Calculated properties

Crystal & Symmetry & System & Theory & Remark & Resistivity ρ at 300 K [micro-ohm cm] \\
\hline
Ti3VAl2N2 & P3m1 & - & r²SCAN & - & 32.6 \\
tantalum zinc carbide (Ta2ZnC) & R-3m, #166 & - & PBEsol & - & 30.3 \\
AgSc2Au intermetallic & Fm-3m, #225 & in the MgSc2Au lattice & PBEsol & doubtful & 58.0 \\
MoCuZn2 & P4/mmm & - & r²SCAN & doubtful: the k-mesh, or the interpolation on it, may be too coarse & 8.7 \\